Calculated properties

Q: What does HSE give for Br6 K1 Pa1 Rb1 (P-31c, #163)?
A: The computed least direct gap is 3.41 eV.